{"compound": "L12 Ni3Sn", "space_group": "Pm-3m, #221", "method": "r2SCAN", "DOS near EF (about ±0.2 eV) [states/eV per atom]": 0.678, "Fermi-surface average of vF [10⁵ m/s]": 1.501, "G_Hill [GPa]": 86.83, "Hill-averaged Young's modulus [GPa]": 225.4, "single-crystal elastic constant C11 [GPa]": 269.0, "single-crystal elastic constant C12 [GPa]": 144.8}
{"compound": "Cd2SnSe3S", "space_group": "Cm, #8", "system": "uniaxial strain ε = +2.4% along [001]", "method": "PBEsol", "directional harmonic mean hole mass ⟨1/mh*⟩⁻¹ [m_0]": 0.321, "strain energy [meV atom⁻¹]": 1.800, "uniaxial stress (tension positive) [GPa]": 0.951}
{"compound": "ordered W0.6Mo0.4N", "space_group": "Cm, #8", "system": "(001) biaxial strain, ε = -0.5%", "method": "PBEsol", "calculated E_gap [eV]": 0.0}
{"compound": "Ca2MgCu2", "space_group": "Immm", "method": "PET-OMat-S (machine-learned potential)", "ΔEf [eV atom⁻¹]": -0.1}
{"compound": "Ca2Li2STeF2", "space_group": "P4mm, #99", "method": "HSE06+BSE", "median optical transition energy E_med [eV]": 5.736}
{"compound": "Mo4VCo5", "space_group": "P4/mmm, #123", "method": "MACE-MPA-0 (machine-learned potential)", "V/N [A^3/atom]": 13}
{"compound": "Lu3CuO6", "space_group": "P-1, #2", "system": "uniaxial strain ε = +1.5% along [010]", "method": "r2SCAN", "remark": "doubtful", "directional harmonic mean hole mass ⟨1/mh*⟩⁻¹ [m_0]": 1.346}
{"compound": "Hf8NiAu3", "space_group": "P4/mmm, #123", "method": "PET-OMat-S (machine-learned potential)", "ΔEf [eV atom⁻¹]": -0.4}